Q: What does r2SCAN+rVV10 give for an α-In<sub>2</sub>Se<sub>3</sub>-type Ga<sub>2</sub>Se<sub>3</sub> monolayer (with -4% biaxial strain applied, after relaxing an initially polar structure, 4-fold metal sites below 6-fold metal sites) (remark: not checked against measurements)?
A: The d<sub>min</sub>(Ga–Se) for Ga with CN = 4 is 2.32 angstrom, the longest Ga-Se distance for 4-coordinate Ga is 2.41 angstrom, the d<sub>min</sub>(Ga–Se) for Ga with CN = 6 is 2.46 angstrom and the longest Ga-Se distance for 6-coordinate Ga is 2.65 angstrom.